Calculated properties

Formula; Symmetry; System; Functional; Result
TeO3; C2/m; -; N12-SX; electron effective mass 0.49 electron masses
Rb2PoCl6; I4/m, No. 87; (101) facet, d_slab = 6.0 Å; hybrid DFT (HSE06); surface energy 0.0 J/m²
Y2PtAg; P4/mmm, No. 123; (110) facet, d_slab = 9.9 Å; r2SCAN+SOC; theoretical band gap 0.0 eV
Sc3As2S; C2/c, No. 15; -; PET-OMat-S (machine-learned potential); bulk modulus 87 GPa
In7Te10; R32; Pb substituting for In (site 1 of 3), 1 in 14; DFT (r2SCAN); "lattice constant a 15.32 Å; lattice constant c 19.30 Å; mean distance from the doped site to its 4 nearest neighbours 3.033 Å; change in volume per atom 1.120 %"
Nb5Mo; P4/mmm, No. 123; -; DFT (r2SCAN); density of states within about 0.2 eV of the Fermi level 1.134 states/eV per atom
Sc4Rh2CoPd; R-3m, No. 166; (10-10) facet, d_slab = 5.2 Å; DFT (r2SCAN); density of states within about 0.2 eV of the Fermi level 0.679 states/eV per atom
Sc2PtSn; P21/m, No. 11; (010) facet, d_slab = 6.6 Å; r2SCAN+SOC; work function 3.8 eV